silver bismuth cadmium fluoride AgBiCdF6 in P-6 by r2SCAN shifted to the HSE06 gap => refractive index at 589 nm (across c) 1.79, refractive index at 589 nm (along c) 1.81
SrCaGe2N4 in I-4 by r2SCAN shifted to the HSE06 gap => refractive index at 589 nm (across c) 2.33, refractive index at 589 nm (along c) 2.23
C10H10FNO3S in P-1 by r2SCAN+rVV10 shifted to the HSE06 gap => refractive index at 589 nm (at 40° from a) 1.59, refractive index at 589 nm (at 48° from b) 1.86, refractive index at 589 nm (at 4° from c) 2.02
Rb4Au6S5 in P-62c by r2SCAN+rVV10 shifted to the HSE06 gap => refractive index at 589 nm (across c) 2.37, refractive index at 589 nm (along c) 2.52
Ca2Mg(BO3)2 in R-3m by r2SCAN shifted to the HSE06 gap => refractive index at 589 nm (across c) 1.77, refractive index at 589 nm (along c) 1.68
Ca3AsP in P2_1/c by r2SCAN+rVV10 shifted to the HSE06 gap => refractive index at 589 nm (at 22° from c) 3.44, refractive index at 589 nm (at 14° from a) 3.50, refractive index at 589 nm (along b) 3.59
Cs2OsBr5Cl in I4mm by r2SCAN+rVV10 shifted to the HSE06 gap => refractive index at 589 nm (across c) 2.10, refractive index at 589 nm (along c) 2.21
RbFeS2 in C2/c by r2SCAN+rVV10 shifted to the HSE06 gap => refractive index at 589 nm (along b) 2.27, refractive index at 589 nm (nearly perpendicular to the bc plane) 2.34, refractive index at 589 nm (at 3° from c) 2.67
CaMg2SbN in P4/mmm by r2SCAN shifted to the HSE06 gap => refractive index at 589 nm (across c) 3.27, refractive index at 589 nm (along c) 3.59
sodium thallium rhodium oxide Na4TlRh3O8 in R-3m by r2SCAN shifted to the HSE06 gap => refractive index at 589 nm (across c) 2.51, refractive index at 589 nm (along c) 2.10
TeSO4 in Ima2 by r2SCAN shifted to the HSE06 gap => refractive index at 589 nm (along a) 2.17, refractive index at 589 nm (along b) 2.10, refractive index at 589 nm (along c) 1.92
C3H8N2O in P21/c by r2SCAN+rVV10 shifted to the HSE06 gap => refractive index at 589 nm (nearly perpendicular to the bc plane) 1.54, refractive index at 589 nm (along b) 1.58, refractive index at 589 nm (at 6° from c) 1.63